Calculated properties

1. Hf2NbSi2 [P4/mbm], (211) surface: r2SCAN vacuum work function 4.03 eV